DFT results

r2SCAN+rVV10 run on Ru substituting for Al at the coincidence interface of Al-terminated θ-CuAl2(001) with two sheets of graphene, one solute atom per 1.08 nm², matched at 3:20 surface cells, rotated by 15°, graphene strained by 3.5% and -0.4% (remark: not checked against measurements; an idealized interface, with no sites tried inside the graphene) finished: minimum segregation energy over all sites, relative to a substitutional site in bulk CuAl₂ (negative if bound) = -0.17 eV
r²SCAN run on Cl substitution for Al at the Al-terminated θ-CuAl₂(001) ∥ Ta-terminated WC-type TaN(0001) CSL interface, A = 1.08 nm² per solute, coincidence lattice of 3:15 surface meshes, azimuthal rotation 15°, TaN strained by 0.1% and -3.7% (remark: not checked against measurements; an idealized interface, with no sites tried inside the TaN; the solute relaxes over 1 Å off that site) finished: minimum segregation energy over all sites, relative to a substitutional site in bulk CuAl₂ (negative if bound) = -1.53 eV
r²SCAN run on substitutional In on Cu sites at the (112)[11̄0] symmetric tilt grain boundary of θ-phase CuAl₂, Cu-site substitution at the loosest site, GB area per solute 0.83 nm² (remark: not checked against measurements) finished: segregation energy E_seg (zero: solute substituting in bulk CuAl₂, negative: bound) = -0.54 eV
r²SCAN run on Ti on the Al site at the CSL interface between Al-terminated θ-CuAl₂(001) and O-terminated α-quartz SiO₂(0001), A = 1.08 nm² per solute, coincidence lattice of 3:5 surface meshes, azimuthal rotation 15°, SiO₂ strained by 3.5% and -0.4% (remark: not checked against measurements; an idealized interface, with no sites tried inside the SiO2; the partner has distorted) finished: minimum segregation energy over all sites, relative to a substitutional site in bulk CuAl₂ (negative if bound) = -0.16 eV